formula	space group	case	functional	result
copper (Cu)	Fm-3m, #225	Si impurity on the (111) surface, unreconstructed, with the A step (close-packed, with a square microfacet), on the vicinal (557) surface with terraces 12.4 Å wide, one Si per 7.6 Å of step, with Si as an adatom on the terrace, in an fcc hollow	PBEsol	perpendicular distance d⊥ above the bulk-terminated terrace 1.66 angstrom; closest Si-Cu contact 2.27 angstrom
elemental ruthenium (Ru)	P6_3/mmc, #194	Cu impurity on the (0001) surface, unreconstructed, with the A step (close-packed, with a square microfacet), on the vicinal (01-19) surface with terraces 10.5 Å wide on average, between A and B steps in turn, one Cu per 8.1 Å of step, with Cu in place of a top-layer Ru atom in the terrace's middle	PBEsol	perpendicular distance d⊥ above the bulk-terminated terrace 0.02 angstrom; closest Cu-Ru contact 2.64 angstrom
platinum (Pt)	Fm-3m, #225	H adatom on the (111) surface, unreconstructed, with the B step (close-packed, with a triangular microfacet), on the vicinal (332) surface with terraces 12.8 Å wide, one H per 8.3 Å of step, with H in the terrace's middle, bonded to 1 Pt of the terrace	PBEsol	perpendicular distance d⊥ above the bulk-terminated terrace 1.66 angstrom; closest H-Pt contact 1.55 angstrom
nickel (Ni)	Fm-3m, #225	Cd impurity on the (100) surface, unreconstructed, with the step along [011], on the vicinal (9 -1 1) surface with terraces 11.0 Å wide, one Cd per 7.3 Å of step, with Cd as an adatom on the terrace	PBEsol	perpendicular distance d⊥ above the bulk-terminated terrace 1.91 angstrom; closest Cd-Ni contact 2.62 angstrom
palladium (Pd)	Fm-3m, #225	In impurity on the (111) surface, unreconstructed, with the A step (close-packed, with a square microfacet), on the vicinal (557) surface with terraces 13.4 Å wide, one In per 8.2 Å of step, with In as an adatom on the terrace, in an fcc hollow	PBEsol	perpendicular distance d⊥ above the bulk-terminated terrace 2.15 angstrom; closest In-Pd contact 2.66 angstrom
Mo	Im-3m	solute W on the (110) surface, unreconstructed, with the step along [1-11], on the vicinal (5 4 -1) surface with terraces 11.5 Å wide, one W per 8.1 Å of step, with W in place of a top-layer Mo atom in the terrace's middle	PBEsol	perpendicular distance d⊥ above the bulk-terminated terrace -0.10 angstrom; closest W-Mo contact 2.63 angstrom
Ag	Fm-3m	adsorbed atomic Cl on the (111) surface, unreconstructed, with the B step (close-packed, with a triangular microfacet), on the vicinal (332) surface with terraces 13.2 Å wide, one Cl per 8.6 Å of step, with Cl in the terrace's middle, bonded to 1 Ag of the terrace	PBEsol	perpendicular distance d⊥ above the bulk-terminated terrace 2.29 angstrom; closest Cl-Ag contact 2.37 angstrom
elemental rhodium (Rh)	Fm-3m, #225	O adatom on the (111) surface, unreconstructed, with the B step (close-packed, with a triangular microfacet), on the vicinal (332) surface with terraces 12.3 Å wide, one O per 8.0 Å of step, with O in the terrace's middle, in an hcp hollow, bonded to 3 Rh of the terrace	PBEsol	perpendicular distance d⊥ above the bulk-terminated terrace 1.19 angstrom; closest O-Rh contact 1.97 angstrom